Computed values

Cu2Al3 [P-3m1], Cd substituting for Cu, 1 in 12 by BLYP → DOS near EF (about ±0.4 eV) 0.300 states/eV per atom
AuAgFr2Cl6 [I4/mmm], (100)-oriented surface, 14.5 Å film by HISS → ionization energy 7.4 eV
Ba4SbTe2Br [I4/mmm], (100)-oriented surface, 6.9 Å film by DFT (r2SCAN) → CBM depth below vacuum 2.2 eV
Hg2RbF5 [Immm], neutral vacancy on the Hg sublattice (V(Hg)), 32-atom cell by hybrid DFT (HSE06) → calculated widest DOS gap near the Fermi level EF 2.436 eV, calculated highest occupied to lowest unoccupied eigenvalue gap 0.000 eV, total magnetic moment per cell 2 μ_B, max. atomic spin moment ms 0.347 μ_B
Y2Ir3Ga [R-3m], Ge substituting for Ga, 1 in 4 by hybrid DFT (HSE06) → ΔE_sub -0.1 eV
pyrite-type CdSe2, neutral vacancy on the Cd sublattice (V(Cd)), 24-atom cell, Se-rich by DFT-PBEsol → formation enthalpy 1.0 eV
tungstenite (WS2) [P63/mmc], Mn atom occupying a W lattice site (Mn(W)), 1 in 8 by DFT (LDA) → calculated highest occupied to lowest unoccupied eigenvalue gap 0.000 eV
Al2YbGe2 [P-3m1] by HSE12s → DOS near EF (about ±0.4 eV) 0.101 states/eV per atom